Calculated properties

Gd-doped polar orthorhombic HfO2 (Pca2₁) with Gd on 12.5% of cation sites and charge-compensating vacancies on 3.12% of O sites, epitaxial constraint: polar phase (111), biaxial strain -2%, orientation of lowest energy for this phase, 1 SQS, Hf28Gd4O62
functional: DFT (LDA)
remark: not checked against measurements
shortest cell edge in the pseudocubic setting: 5.010 Å
intermediate pseudo-cubic cell parameter: 5.046 Å
long-axis lattice parameter of the pseudocubic cell: 5.155 Å

PH3 on GaAs(100)(2×2) terminated by As dimers carrying one H per dimer, molecular adsorption, coverage 0.78 nm⁻²
functional: ωB97M-V//r2SCAN+rVV10
remark: not checked against measurements
adsorption energy, defined as E(adsorbate/surface) − E(surface) − E(free adsorbate): -0.37 eV

GaP (F-43m), recoiling P atom, bonded to 4 Ga, 144-atom cell at 0 K, kicked about 3° off [100], 52° from pointing at a bonded neighbour, on a line that passes 1.8 Å from the Ga atom 4.2 Å ahead
functional: r2SCAN molecular dynamics
peak kinetic energy of the most energetic secondary recoil for a primary recoil of 6.91 eV: 0.8 eV
peak kinetic energy of the most energetic secondary recoil for a primary recoil of 9.95 eV: 1.9 eV
peak kinetic energy of the most energetic secondary recoil for a primary recoil of 11.9 eV: 2.4 eV
peak kinetic energy of the most energetic secondary recoil for a primary recoil of 13.1 eV: 0.8 eV
peak kinetic energy of the most energetic secondary recoil for a primary recoil of 14.3 eV: 0.8 eV

thermal ALD of PtSi on Si-terminated PtSi(011) (axes b < a < c) from Pt(CH3)3Cp, then SiH4, then H2, doses: 10 Pa for 2 s then 100 Pa for 10 s then 100 Pa for 10 s, with 5 s purges
functional: a mean-field microkinetic model on optB88-vdW//rev-vdW-DF2 (worse than guessing on published processes)
remark: this model missed its lab check; the model has no sink for the precursor's carbon, so any that stays limits growth; saturation is unsure, as dense layers rebuild the surface; no growth of PtSi; that may be false, as this functional puts deposition too far uphill
net GPC (Pt, 100 °C): 0.00 atoms/nm²
net GPC (Si, 100 °C): 0.00 atoms/nm²
net GPC (Pt, 200 °C): 0.00 atoms/nm²
net GPC (Si, 200 °C): 0.00 atoms/nm²

N_O near the Al2O3/Al0.25Ga0.75N(0001) interface, 4.7 Å into the amorphous Al2O3 from interface 1, the Ga face, (0001), of Al0.25Ga0.75N against Al2O3, at a site bonded to 3 Al, Fermi level at the VBM of Al0.25Ga0.75N, against N2 molecules and O2 molecules
functional: hybrid DFT (HSE06)
remark: one site in one model; not checked against measurements
E^f (q = 0): 5.23 eV
E^f (q = -1): 6.56 eV

adsorbate-free amorphous Al2O3, one impact of a neutral 50 eV Ar atom, perpendicular impact, aimed 0.83 Å laterally from an O atom lying 1.5 Å beneath the top and 1.21 Å from an Al atom 1.9 Å beneath the top, 0 K slab
functional: r2SCAN molecular dynamics
remark: not checked against measurements; one trajectory, not a mean; a learned potential made the glass
relaxed final depth of the retained Ar beneath the highest host atom (above = negative): 4.5 Å
distance from the Ar that stays to the nearest O atom (after relaxing): 2.50 Å
number of original slab bonds still broken between the remaining atoms after relaxation: 3
bond formation count in the slab between the remaining atoms, after relaxing: 9

Si dangling bond (backed by three O) with added H near the interface of SiO2 on Si(001) under 1.5% biaxial compression, 3.3 Å deep in a-SiO2, measured from interface 2
functional: DFT (r2SCAN)
remark: one site in one model; a lower structure may be missing; the same calculation in HSE06 missed its lab check
detachment energy of hydrogen as a free atom, with the charge state staying at 0: 4.20 eV
binding energy relative to an isolated H atom with the Fermi level at the Si valence band maximum (positive = bound): 4.20 eV
binding energy E_b with respect to a free H atom (E_F at Si mid-gap, E_b > 0 if bound): 4.20 eV
H detachment energy to a free atom (electron chemical potential at the Si conduction band bottom, positive if bound): 4.20 eV

otherwise H-passivated Si(110) surface, reaction NH3(g) → NH2* + H* (dissociative adsorption) at two top atoms that face each other across a trough (bare Si and bare Si), surface supercell of 1.25 nm²
functional: transition-state theory on ωB97M-V//r2SCAN+rVV10
remark: r2SCAN+rVV10 missed its lab check on barriers
log₁₀ of the first-order rate constant for reaction from the adsorbed state, in s⁻¹, at 400 °C: 11.2
log₁₀ of the first-order rate constant for reaction from the adsorbed state, in s⁻¹, at 600 °C: 11.7
log₁₀ of the first-order rate constant for reaction from the adsorbed state, in s⁻¹, at 800 °C: 11.9
log₁₀ of the first-order rate constant for reaction from the adsorbed state, in s⁻¹, at 1000 °C: 12.1

Ru(0001), with a quarter layer of O in hcp hollows (2×2), band of the antisymmetric deformation of CH3 bonded to N (the lower in wavenumber of 2 such; one mode per cell) at the reacting site after the step Hf(NMe2)4 → Hf(NMe2)3* + NMe2*, 1.0 nm² cell
functional: r2SCAN+rVV10
remark: the product may have lower forms
relative contribution of the named vibration to the band: 77 %

Si0.5Ge0.5(100)-(2×1) slab whose dimer atoms each carry one H, S atom (in F3S; bonded to 3 F, and to Ge of the surface) of reacted SF4 (split into F3S (on Ge) and F (on Si)), coverage = 0.82/nm2
functional: r2SCAN on r2SCAN+rVV10 geometries
remark: one random arrangement of the alloy; other products may be lower; less sure, as electrons probably drifted into a level that the hole pulls down
final-state partial charge on S from Bader analysis, including the charge of the core hole: 1.26 e
ΔN_Bader of the adsorbate (core-hole state minus ground state, overestimates charge transfer): 0.52

amorphous 1:2:1 indium-gallium-zinc oxide, Ga atom (neighbours O at 1.84, 1.89, 1.94, 2.04 and 2.04 Å; nearest metal Zn at 2.83 Å; 4.02 Å from the defect) at an O vacancy with one H 2.0 Å away (charge 0; as H on metal; the missing O was bonded to 2 Ga and 1 Zn; the metals nearest to the vacant site are Ga at 1.6 Å, Zn at 2.1 Å, Ga at 2.3 Å, Ga at 3.1 Å and Zn at 3.1 Å)
functional: LAK on r2SCAN geometries
remark: not checked against measurements; a learned potential made the glass; the isotropic part lacks core polarization; this form is never the stable one in HSE06
isotropic hyperfine coupling a_iso of gallium-69: 23.5 MHz
gallium-69 principal hyperfine value of least magnitude: 21.0 MHz
principal value of A(⁶⁹Ga) with the second-largest magnitude: 21.6 MHz
principal ⁶⁹Ga hyperfine coupling constant of largest magnitude: 27.8 MHz

α-cristobalite SiO2(101) surface with 2.4 OSi(CH3)3 and 2.4 OH groups per nm², Si atom (bonded to 2 H, and to O of the surface) of intact adsorbed SiH2, coverage = 0.61/nm2
functional: HSE06 ΔSCF on r2SCAN+rVV10 geometries
remark: its lab check passed, but had no case like this; one of several forms of this termination; at best metastable, as a reacted form is lower
Si 2p3/2 binding energy (referenced to the vacuum level of the adsorbate-free surface, calibrated to one measured line): 105.12 eV
Si 2p3/2 CLS relative to the substrate component: -2.75 eV

β-Si3N4(0001) terminated with 6.0 NH2 and 6.0 NH groups per nm², reaction N-H* + BF3 → N-BF2* + HF (first ligand exchange), simulation cell of area 1.50 nm²
functional: r2SCAN+rVV10
saddle-point distance R(B···N) of the bond formed in the reaction: 1.42 Å
TS bond length of the scissile N-H bond: 2.32 Å
TS bond length of the scissile B-F bond: 1.92 Å
TS imaginary frequency (lower bound): 244 cm⁻¹

I transfer from adsorbed SiI3CH3 to the Si/Ti-terminated C54-TiSi2(131) surface (unit cell with a < b < c) to give SiI2CH3* and I*
functional: harmonic transition-state theory on optB88-vdW//rev-vdW-DF2
remark: the same calculation in rev-vdW-DF2 missed its lab check on barriers; an adsorbate has partly split; it probably has a faster way to split; further bonds break past the saddle
base-10 logarithm of the forward reaction rate constant in s⁻¹ at 200 °C: 12.3
base-10 logarithm of the forward reaction rate constant in s⁻¹ at 300 °C: 12.3
base-10 logarithm of the forward reaction rate constant in s⁻¹ at 400 °C: 12.3

water-mediated cleavage of the Si-O bond of Si(CH2CH2CF3)(OH)2-OSiH3 in the aqueous phase (cluster stand-in for a low-k film or silane monolayer), pure water, 3 explicit water molecules added, via the associative pathway
functional: ωB97M-V/SMD//B3LYP-D4
remark: this method missed its lab check; in ωB97M-V/SMD it lies below a neighboring minimum, so is no barrier from that side
relative Gibbs free energy of TS1 (Si-O bond forming and 2 H transfers, 25 °C, separated reactants set to zero): 101.5 kJ mol⁻¹
ΔG(separated reactants → TS2) for Si–O bond cleavage with transfer of hydrogen at 25 °C: 93.8 kJ mol⁻¹

bare β-Ga2O3(010), ordered monolayer of the thiol C10H5F17S (R-SH → RS* + H*, R = 1H,1H,2H,2H-perfluorodecyl, H* on a surface anion), 2.91 molecules per nm², 2 per cell
functional: optB88-vdW on rev-vdW-DF2 geometries
remark: this kind of calculation missed its lab check; such changes were mostly too negative
ΔΦ (vacuum level shift, no band bending): -0.02 eV

clean Mo(110) single-crystal surface, ordered monolayer of the thiol C11H25NS (R-SH → RS* + ½ H2, R = 11-aminoundecyl), surface density 4.09 molecules per nm², 2 in each cell
functional: rev-vdW-DF2
N_gauche in the tails: 0 per cell
⟨N_bonds⟩ (molecule–surface): 3.5 per molecule
mean bond length between adsorbate S and surface Mo: 2.51 Å

the reaction Ru(Me-amd)(CO)* → Ru(CO)* + Me-amd* on Al/Ru-terminated RuAl(110), Me-amd: N,N'-dimethylacetamidinate
functional: optB88-vdW//rev-vdW-DF2
remark: the same calculation in rev-vdW-DF2 missed its lab check
activation barrier relative to the adsorbed reactant: 0.63 eV

heavily doped InGaZnO4 (R3m) in which 1.4×10²¹ selenium atoms per cm³ replace 11.1% of the gallium atoms, crystal with separate Ga and Zn layers, neutral dopants in a periodic supercell, undoped r2SCAN lattice parameters, C_s site symmetry, without SOC
functional: LAK on r2SCAN geometries
remark: not checked against measurements; another form is close in energy, and other methods may prefer it
theoretical mean energy of the lowest minority-spin impurity band in the gap above the valence band edge: 0.22 eV
theoretical bottom of the lowest minority-spin impurity band in the gap, above the valence band edge: 0.03 eV
theoretical upper edge of the lowest minority-spin in-gap impurity band above the VBM: 0.26 eV
occupation of the lowest in-gap minority-spin impurity band: 100 %
selenium share of the lowest minority-spin impurity-derived band in the band gap: 16 %
projection of the lowest minority-spin in-gap impurity band onto the atoms adjacent to Se: 54 %

aqueous cleavage of the Si-H bond of SiF3-H by F⁻ with NH4⁺, 3 more waters included explicitly, 1 mol dm⁻³ etchant with its components already associated, proceeds associatively
functional: LC-ωPBE-D3(BJ)/SMD//B3LYP-D4
remark: this method missed its lab check; the change with temperature is unreliable
log10 k (Eyring, per bond, k in s⁻¹, 80 °C, 1 M preassociated etchant): 3.5

alpha-quartz germanium oxide, Y atom occupying a Ge lattice site, charge +2, spin 3/2, about C1 symmetry, nucleus: O with 1 Ge at 1.79 Å, with the most spin
functional: r2SCAN on HSE06 geometries
remark: a lower, rearranged state exists; a state with opposed spins is lower; the ground state is unsure
¹⁷O quadrupole coupling constant: -14.0 MHz
net unpaired spin inside the atomic Voronoi polyhedron: 1.018 electrons

Sn-doped GaSb (F-43m, 6.25% of Ga sites substituted, 1.1×10²¹ cm⁻³), without spin-orbit coupling, r2SCAN+rVV10 cell size and shape kept as before doping, periodically spaced neutral dopants
functional: LAK on r2SCAN geometries
remark: the same calculation in HSE06 missed its lab check
theoretical band gap change of the undoped host at the same electron concentration in a jellium background: -0.008 eV

tetragonal rutile tin(IV) oxide, diffusion of O-site S via O vacancies, path: the lowest for long-range travel along one line, charge +2
functional: DFT (r2SCAN)
remark: a rival form or path lies close; not checked against measurements
migration volume (positive if pressure raises the barrier): -0.5 Å³
strain derivative of the migration barrier for biaxial strain in the (001) plane (tensile positive): 82 meV/%
minimum strain derivative of the migration barrier over orientations, uniaxial stress along [100] (tensile strain positive): -65 meV/%
upper limit over orientations of the slope of hopping barrier versus tensile strain, uniaxial loading along [100]: 98 meV/%

polar orthorhombic (Pca21) ZrO2 with Be on 3.12% of the cation sites and compensating vacancies on 1.56% of the O sites, (001) film at -2% biaxial strain, one quasi-random Zr31BeO63 cell, uniform polarization reversal with the polar and spacer layers swapping roles
functional: DFT (r2SCAN)
remark: not checked against measurements
switching barrier E_b: 24.3 meV per formula unit
ΔE between final and initial polarization states, E_final − E_initial, with dopants kept on their original sites: -12.1 meV per formula unit
spontaneous polarisation along c, taken as half the switched charge: 50.4 μC/cm2